Q: What does r2SCAN give for CuCrSe2 (R3m)?
A: The rms displacement at 298 K (Cu, c) is 0.088 Å, the rms displacement at 298 K (Cu, perpendicular to c) is 0.142 Å, the rms displacement at 298 K (Cr, c) is 0.080 Å, the rms displacement at 298 K (Cr, perpendicular to c) is 0.083 Å, the rms displacement at 298 K (Se, c) is 0.085 Å and the rms displacement at 298 K (Se, perpendicular to c) is 0.085 Å.

Task: estimate the r2SCAN result for AgIrCl2F4 (C2/m).
Answer: rms displacement at 298 K (Ag, a) 0.164 Å, rms displacement at 298 K (Ag, b) 0.154 Å, rms displacement at 298 K (Ag, c) 0.166 Å, rms displacement at 298 K (Ir, a) 0.118 Å, rms displacement at 298 K (Ir, b) 0.124 Å and rms displacement at 298 K (Ir, c) 0.126 Å

Task: estimate the r2SCAN+U result for CsCr(CO3)2 (R-3).
Answer: rms displacement at 298 K (O, c) 0.124 Å and rms displacement at 298 K (O, perpendicular to c) 0.087 Å

Task: estimate the r2SCAN result for Rb3TaO4 (Pnma).
Answer: rms displacement at 298 K (Rb, a) 0.149 Å, rms displacement at 298 K (Rb, b) 0.151 Å, rms displacement at 298 K (Rb, c) 0.157 Å, rms displacement at 298 K (Ta, a) 0.113 Å, rms displacement at 298 K (Ta, b) 0.115 Å and rms displacement at 298 K (Ta, c) 0.118 Å

Task: estimate the r2SCAN+rVV10 result for HfNBr (Pmmn).
Answer: rms displacement at 298 K (Hf, a) 0.062 Å, rms displacement at 298 K (Hf, b) 0.061 Å, rms displacement at 298 K (Hf, c) 0.109 Å, rms displacement at 298 K (N, a) 0.067 Å, rms displacement at 298 K (N, b) 0.062 Å and rms displacement at 298 K (N, c) 0.120 Å

Q: What does r2SCAN give for Zr2Co (I4/mcm)?
A: The rms displacement at 298 K (Zr, c) is 0.077 Å, the rms displacement at 298 K (Zr, perpendicular to c) is 0.088 Å, the rms displacement at 298 K (Co, c) is 0.079 Å and the rms displacement at 298 K (Co, perpendicular to c) is 0.093 Å.

Task: estimate the r2SCAN result for Cs3(B12H12)Cl (R-3m).
Answer: rms displacement at 298 K (Cl, c) 0.185 Å and rms displacement at 298 K (Cl, perpendicular to c) 0.173 Å

Q: What does r2SCAN+U give for Ca5MnO6 (C2/m)?
A: The rms displacement at 298 K (Ca, a) is 0.070 Å, the rms displacement at 298 K (Ca, b) is 0.068 Å, the rms displacement at 298 K (Ca, c) is 0.070 Å, the rms displacement at 298 K (Mn, a) is 0.084 Å, the rms displacement at 298 K (Mn, b) is 0.097 Å and the rms displacement at 298 K (Mn, c) is 0.091 Å.

Task: estimate the r2SCAN result for ZrCuSi (Pnma).
Answer: rms displacement at 298 K (Zr, a) 0.058 Å, rms displacement at 298 K (Zr, b) 0.064 Å, rms displacement at 298 K (Zr, c) 0.063 Å, rms displacement at 298 K (Cu, a) 0.088 Å, rms displacement at 298 K (Cu, b) 0.071 Å and rms displacement at 298 K (Cu, c) 0.071 Å

Task: estimate the r2SCAN result for Sr2Hf3O8 (C2/m).
Answer: rms displacement at 298 K (Sr, a) 0.075 Å, rms displacement at 298 K (Sr, b) 0.080 Å, rms displacement at 298 K (Sr, c) 0.085 Å, rms displacement at 298 K (Hf, a) 0.075 Å, rms displacement at 298 K (Hf, b) 0.065 Å and rms displacement at 298 K (Hf, c) 0.063 Å

Task: estimate the r2SCAN result for tetragonal Ba2YCu3O6 (P4/mmm).
Answer: rms displacement at 298 K (O, c) 0.106 Å and rms displacement at 298 K (O, perpendicular to c) 0.088 Å

Task: estimate the r2SCAN result for Cu3NbTe2S2 (Cmm2).
Answer: rms displacement at 298 K (Te, a) 0.087 Å, rms displacement at 298 K (Te, b) 0.108 Å, rms displacement at 298 K (Te, c) 0.103 Å, rms displacement at 298 K (S, a) 0.103 Å, rms displacement at 298 K (S, b) 0.094 Å and rms displacement at 298 K (S, c) 0.100 Å

Task: estimate the r2SCAN result for Cu2MgSn3S8 (R-3m).
Answer: rms displacement at 298 K (Cu, c) 0.194 Å, rms displacement at 298 K (Cu, perpendicular to c) 0.102 Å, rms displacement at 298 K (Mg, c) 0.089 Å, rms displacement at 298 K (Mg, perpendicular to c) 0.105 Å, rms displacement at 298 K (Sn, c) 0.097 Å and rms displacement at 298 K (Sn, perpendicular to c) 0.083 Å

Task: estimate the r2SCAN result for Zr5ZnSb3 (P6_3/mcm).
Answer: rms displacement at 298 K (Zr, c) 0.069 Å, rms displacement at 298 K (Zr, perpendicular to c) 0.069 Å, rms displacement at 298 K (Zn, c) 0.085 Å, rms displacement at 298 K (Zn, perpendicular to c) 0.075 Å, rms displacement at 298 K (Sb, c) 0.074 Å and rms displacement at 298 K (Sb, perpendicular to c) 0.067 Å

Task: estimate the r2SCAN result for Ba2In2O5 (barium indate) (Pmm2).
Answer: rms displacement at 298 K (Ba, a) 0.084 Å, rms displacement at 298 K (Ba, b) 0.078 Å, rms displacement at 298 K (Ba, c) 0.097 Å, rms displacement at 298 K (In, a) 0.070 Å, rms displacement at 298 K (In, b) 0.090 Å and rms displacement at 298 K (In, c) 0.085 Å

Task: estimate the r2SCAN result for Rb3AuSi4 (Pmmn).
Answer: rms displacement at 298 K (Si, a) 0.152 Å, rms displacement at 298 K (Si, b) 0.150 Å and rms displacement at 298 K (Si, c) 0.110 Å

Q: What does r2SCAN+rVV10 give for Cd2SnAs4 (Pnma)?
A: The rms displacement at 298 K (Cd, a) is 0.141 Å, the rms displacement at 298 K (Cd, b) is 0.145 Å, the rms displacement at 298 K (Cd, c) is 0.118 Å, the rms displacement at 298 K (Sn, a) is 0.119 Å, the rms displacement at 298 K (Sn, b) is 0.100 Å and the rms displacement at 298 K (Sn, c) is 0.105 Å.

Q: What does r2SCAN give for SrPtIrO6 (P312)?
A: The rms displacement at 298 K (Sr, c) is 0.079 Å, the rms displacement at 298 K (Sr, perpendicular to c) is 0.093 Å, the rms displacement at 298 K (Pt, c) is 0.083 Å, the rms displacement at 298 K (Pt, perpendicular to c) is 0.061 Å, the rms displacement at 298 K (Ir, c) is 0.085 Å and the rms displacement at 298 K (Ir, perpendicular to c) is 0.061 Å.

Q: What does r2SCAN+U give for NiCoRhO4 (P4122)?
A: The rms displacement at 298 K (O, c) is 0.074 Å and the rms displacement at 298 K (O, perpendicular to c) is 0.075 Å.

Q: What does r2SCAN give for Zn2SiF8 (C2/m)?
A: The rms displacement at 298 K (Zn, a) is 0.083 Å, the rms displacement at 298 K (Zn, b) is 0.091 Å, the rms displacement at 298 K (Zn, c) is 0.103 Å, the rms displacement at 298 K (Si, a) is 0.077 Å, the rms displacement at 298 K (Si, b) is 0.074 Å and the rms displacement at 298 K (Si, c) is 0.086 Å.

Q: What does r2SCAN give for BaMg2FeH8 (P-3m1)?
A: The rms displacement at 298 K (H, c) is 0.150 Å and the rms displacement at 298 K (H, perpendicular to c) is 0.162 Å.

Q: What does r2SCAN give for MgZr(PO4)2·4H2O (P-1)?
A: The rms displacement at 298 K (H, a) is 0.196 Å, the rms displacement at 298 K (H, b) is 0.210 Å, the rms displacement at 298 K (H, c) is 0.202 Å, the rms displacement at 298 K (P, a) is 0.076 Å, the rms displacement at 298 K (P, b) is 0.079 Å and the rms displacement at 298 K (P, c) is 0.074 Å.

Q: What does r2SCAN+rVV10 give for AuAsS (Pca2_1)?
A: The rms displacement at 298 K (S, a) is 0.148 Å, the rms displacement at 298 K (S, b) is 0.089 Å and the rms displacement at 298 K (S, c) is 0.090 Å.

Q: What does r2SCAN+U give for BaSr2CoO5 (I4/mcm)?
A: The rms displacement at 298 K (O, c) is 0.106 Å and the rms displacement at 298 K (O, perpendicular to c) is 0.107 Å.

Q: What does r2SCAN give for InAl7N8 (Cm)?
A: The rms displacement at 298 K (In, a) is 0.060 Å, the rms displacement at 298 K (In, b) is 0.059 Å, the rms displacement at 298 K (In, c) is 0.059 Å, the rms displacement at 298 K (Al, a) is 0.058 Å, the rms displacement at 298 K (Al, b) is 0.057 Å and the rms displacement at 298 K (Al, c) is 0.057 Å.

Q: What does r2SCAN+rVV10 give for In2(N2H6)F8·2H2O (P-1)?
A: The rms displacement at 298 K (F, a) is 0.162 Å, the rms displacement at 298 K (F, b) is 0.147 Å and the rms displacement at 298 K (F, c) is 0.130 Å.

Task: estimate the r2SCAN result for Ba4MgSi2N6 (Fddd).
Answer: rms displacement at 298 K (Ba, a) 0.105 Å, rms displacement at 298 K (Ba, b) 0.097 Å, rms displacement at 298 K (Ba, c) 0.092 Å, rms displacement at 298 K (Mg, a) 0.077 Å, rms displacement at 298 K (Mg, b) 0.098 Å and rms displacement at 298 K (Mg, c) 0.085 Å

Q: What does r2SCAN give for AlVO4 (aluminum vanadate) (Cmcm)?
A: The rms displacement at 298 K (O, a) is 0.076 Å, the rms displacement at 298 K (O, b) is 0.074 Å and the rms displacement at 298 K (O, c) is 0.074 Å.

Task: estimate the r2SCAN result for LaRh3B2 (P6/mmm).
Answer: rms displacement at 298 K (La, c) 0.072 Å, rms displacement at 298 K (La, perpendicular to c) 0.092 Å, rms displacement at 298 K (Rh, c) 0.097 Å, rms displacement at 298 K (Rh, perpendicular to c) 0.062 Å, rms displacement at 298 K (B, c) 0.079 Å and rms displacement at 298 K (B, perpendicular to c) 0.088 Å

Task: estimate the r2SCAN+U result for Bi2FePd3O8 (P-1).
Answer: rms displacement at 298 K (Bi, a) 0.080 Å, rms displacement at 298 K (Bi, b) 0.080 Å, rms displacement at 298 K (Bi, c) 0.080 Å, rms displacement at 298 K (Fe, a) 0.070 Å, rms displacement at 298 K (Fe, b) 0.074 Å and rms displacement at 298 K (Fe, c) 0.079 Å

Q: What does r2SCAN give for TiFe4Si3 (P4/mmm)?
A: The rms displacement at 298 K (Ti, c) is 0.048 Å, the rms displacement at 298 K (Ti, perpendicular to c) is 0.050 Å, the rms displacement at 298 K (Fe, c) is 0.049 Å, the rms displacement at 298 K (Fe, perpendicular to c) is 0.050 Å, the rms displacement at 298 K (Si, c) is 0.057 Å and the rms displacement at 298 K (Si, perpendicular to c) is 0.057 Å.

Task: estimate the r2SCAN result for BaZrF6 (P21/c).
Answer: rms displacement at 298 K (F, a) 0.124 Å, rms displacement at 298 K (F, b) 0.132 Å and rms displacement at 298 K (F, c) 0.122 Å